Sc<sub>3</sub>VRu<sub>4</sub> (P4/mmm), Mg<sub>Sc</sub> (14-fold site), 1-in-12 replacement by r²SCAN => unit-cell parameter a 3.111 Å, c-axis lattice parameter 12.73 Å, mean dopant-site bond length (CN = 14) 2.915 Å, relative change in mean atomic volume -0.619 %
IrCo<sub>2</sub>Ni (P4/mmm), Mn<sub>Co</sub>, with 6.25% manganese by r²SCAN => unit-cell parameter a 3.603 Å, c-axis lattice parameter 3.671 Å, mean dopant-site bond length (CN = 12) 2.597 Å, relative change in mean atomic volume 0.481 %
CaMg<sub>2</sub>Pd<sub>9</sub> (P4/mmm), Pt<sub>Pd</sub> (site 3 of 4), 1-in-18 replacement by r²SCAN => unit-cell parameter a 4.006 Å, c-axis lattice parameter 11.87 Å, mean dopant-site bond length (CN = 12) 2.783 Å, relative change in mean atomic volume -0.027 %
La2Ni2SbP (P-6m2) by r²SCAN => unit-cell parameter a 4.206 Å, c-axis lattice parameter 8.447 Å
MgPbSSe (P-6m2), Al<sub>Mg</sub>, doped with 12.5% aluminum, biaxially strained by +1.6% in the ordered crystal's own (0001) plane by GGA-PBEsol => unit-cell parameter a 3.982 Å, c-axis lattice parameter 13.75 Å, mean dopant-site bond length (CN = 7) 2.671 Å, relative change in mean atomic volume 0.400 %
Ca<sub>2</sub>YAu<sub>3</sub> (C2/m), Hf<sub>Y</sub>, 1-in-4 replacement by r²SCAN => unit-cell parameter a 5.043 Å, cell parameter along the b axis 15.38 Å, c-axis lattice parameter 3.557 Å, mean dopant-site bond length (CN = 8) 2.873 Å, relative change in mean atomic volume -1.250 %
HfIrRh<sub>2</sub> (P4/mmm), Co<sub>Rh</sub>, 1-in-16 replacement by r²SCAN => unit-cell parameter a 3.920 Å, c-axis lattice parameter 3.921 Å, mean dopant-site bond length (CN = 12) 2.759 Å, relative change in mean atomic volume -0.336 %
ordered InP<sub>0.375</sub>Sb<sub>0.625</sub> (P4mm), S<sub>P</sub> (site 1 of 3), 1-in-6 replacement by r²SCAN => unit-cell parameter a 5.807 Å, c-axis lattice parameter 12.70 Å, average distance from the dopant site to its nearest neighbor 2.095 Å, relative change in mean atomic volume 0.698 %